Simulation summary

Compound  Space group  Method  Absolute difference between the RPA and DFT formation energies [eV/atom]
In₂NiCa  Cmcm  derived from VASP (r2SCAN) and from the RPA on formation and cohesion (on r2SCAN's orbitals)  0.073
In₂HgTe₂  P2₁/m  derived from our DFT code (r2SCAN) and from the RPA on formation and cohesion (on r2SCAN's orbitals)  0.056